TiBi2O5 (100) surface (Cmc2_1) by r²SCAN → surface energy 0.75 J/m2
type-I clathrate Na4Si23 (211) surface by r²SCAN → surface energy 0.85 J/m2